According to GFN1-xTB (tight binding), GeSi3 (space group P2/m) (+0.5% uniaxial strain along [100]) has a V/N of 23 Å^3/atom.